Simulation summary

formula & space group & system & functional & calculated bandgap energy [eV] & lab value \\
\hline
(001)-oriented YSeO3F surface & P21/c & slab thickness = 10.6 Å & rSCAN & 4.40 & - \\
B2 RhGa & Pm-3m & - & DFT (PBEsol) & 0.00 & - \\
(100)-oriented Ti4N5 surface & I4/m & slab thickness = 13.2 Å & r2SCAN meta-GGA & 0.00 & - \\
(10-10)-oriented Ag5Al surface & P-62m & slab thickness = 8.6 Å & HSEsol & 0.00 & - \\
CrP & - & thin (100)-oriented layer, ~9 Å thick, outermost Cr replaced by V & PBEsol+DMFT & 0.00 & - \\
Zn2In2S5 & R3m & two-dimensional crystal, 1 monolayer & vdW-DF-cx & 0.00 & bulk Zn2In2S5 (IIIa, R3m): band gap 2.5 eV (300 K, direct, E perpendicular to c, reflection) \\
Co2TeO3Cl2 & P21/m & - & HSE06 hybrid DFT & 3.94 & - \\
RbNa2H3 & Immm & - & HSE06 hybrid DFT & 4.07 & - \\
(11-20)-oriented GaSiO3 surface & P-31m & slab thickness = 7.0 Å & DFT (PBEsol) & 3.22 & - \\
Sc2TiRu3Si3 & Amm2 & (010) surface, 11.6 Å film & HSE06 hybrid DFT & 0.00 & - \\
Ca3Cu6As3Sb2P & P31m & - & HSE06 hybrid DFT & 0.00 & - \\
Sn2CdTeS2 & Cmcm & - & HSE06 hybrid DFT & 0.00 & - \\